{"formula": "OsRb3O5", "sg": "#63", "xc": "HSE06 hybrid DFT", "calculated direct gap E_g^dir [eV]": 1.42}
{"formula": "V3OF11", "sg": "P1", "xc": "HSE06 hybrid DFT", "calculated direct gap E_g^dir [eV]": 2.98}
{"formula": "Fe2TlCl6", "sg": "#5", "xc": "r2SCAN+U+rVV10", "calculated direct gap E_g^dir [eV]": 1.36, "calculated band gap including spin-orbit coupling [eV]": 1.29}
{"formula": "SrNi2(PO4)2·2H2O", "sg": "#12", "xc": "HSE06 hybrid DFT", "calculated direct gap E_g^dir [eV]": 5.56}
{"formula": "C30H20Cd3N14S12", "sg": "#2", "xc": "r2SCAN+rVV10", "calculated direct gap E_g^dir [eV]": 2.15}
{"formula": "CoCuTlCl6", "sg": "#1", "xc": "HSE06 hybrid DFT", "calculated direct gap E_g^dir [eV]": 1.32, "calculated band gap including spin-orbit coupling [eV]": 1.28}
{"formula": "CdCuCl4", "sg": "#15", "xc": "HSE06 hybrid DFT", "calculated direct gap E_g^dir [eV]": 3.00}
{"formula": "CuV2O6", "sg": "C2/c", "xc": "r2SCAN meta-GGA", "calculated direct gap E_g^dir [eV]": 1.47}